Within DFT (r2SCAN), La4 Sc1 Zn5 (P4/mmm) is found to have a spectral width of the hyperbolic regime of 0.00 eV and an avg. Im ε_inter for λ from 800 to 2500 nm of 40.
Within DFT (r2SCAN), Mn3 Nb1 Ti2 (P4/mmm) (remark: metallic, and in good metals electrons carry most of the heat) is found to have a Pugh's ductility index (B/G) of 1.76, a longitudinal acoustic velocity of 5.80 km s⁻¹, a transverse sound velocity of 3.30 km s⁻¹, a Debye sound velocity vD of 3.66 km s⁻¹, a characteristic Debye temperature Θ of 453 K and a κph,min of 1.2 W m-1 K-1.
Within r²SCAN+rVV10, Br6 Ca3 Cl2 Mg1 (C2/m) is found to have a formation enthalpy of -2.25 eV atom⁻¹.
Within r²SCAN+rVV10, Cl8 Na3 Pu2 (C2/m) is found to have a theoretical electronic band gap of 0.15 eV.
Ba2In4Ga3Ge (P-4m2) was studied in DFT (r2SCAN), where its lightness in the CIE L*a*b* color space equals 81, its colour parameter a* equals 1, its colour coordinate b* equals -2 and its CIELAB chroma C* equals 3.
Sr2AuSi (Amm2) was studied in DFT (r2SCAN), where its cell volume per atom equals 29.2 Å3/atom.
Within DFT (r2SCAN), Y4CS (P2/m) is found to have a shortest Y–C bond length of 2.46 Å and a shortest Y–S bond length of 2.70 Å.
Br5 Sr1 Tl1 Zn1 (C2/c) was studied in r²SCAN+rVV10, where its n(Tl 6s) per atom summed over filled states equals 2.0, its thallium 6s band centre (filled states only, valence band top at zero) equals -3.03 eV, its n(Tl 6p) per atom summed over filled states equals 0.8, its n(Zn 3d) per atom summed over filled states equals 10, its zinc 3d band centre (filled states only, valence band top at zero) equals -5.45 eV and its n(Br 4p) per atom summed over filled states equals 5.6.
Al11 Co4 (P-1) was studied in DFT (r2SCAN), where its formation enthalpy equals -0.31 eV atom⁻¹.
La12 Rh6 Sn1 (Im-3) was studied in DFT (r2SCAN), where its imaginary part of the dielectric constant due to interband transitions at 3 eV equals 13 and its imaginary part of the dielectric constant due to interband transitions at 5 eV equals 7.4.
TaNb2Ga2 (P4/mbm) was studied in DFT (r2SCAN), where its theoretical electronic band gap equals 0.00 eV.
Within DFT (r2SCAN), ThCo9Si2 (I41/amd) is found to have a theoretical electronic band gap of 0.00 eV.
K2SrZn2H8 (R-3m) was studied in DFT (r2SCAN), where its EFG Vzz (K) equals -0.36 ×10²¹ V/m², its ηQ(K) equals 0.00, its abs(CQ) for K equals 0.521 MHz, its highest K NQR frequency equals 0.261 MHz, its EFG Vzz (Sr) equals -5.10 ×10²¹ V/m² and its ηQ(Sr) equals 0.00.
Within DFT (r2SCAN), Ga1 In4 Mg4 (I4/mmm) is found to have a n(In 5s) per atom summed over filled states of 1.4, an occupied In 5s band centre relative to EF of -5.18 eV, a n(In 5p) per atom summed over filled states of 2.5, an occupied In 5p band centre relative to EF of -3.23 eV, a n(Ga 4s) per atom summed over filled states of 1.5 and an occupied Ga 4s band centre relative to EF of -5.65 eV.
Ag1 Gd2 Hg1 (Fm-3m) was studied in DFT (r2SCAN), where its real relative permittivity (n² − k²) at 633 nm equals 0.11 and its imaginary part of the dielectric constant at a wavelength of 633 nm equals 13.
α-zirconium nitride iodide was studied in r²SCAN+rVV10, where its average QTAIM charge of Zr equals 2.31 e, its average QTAIM charge of N equals -1.71 e and its average QTAIM charge of I equals -0.60 e.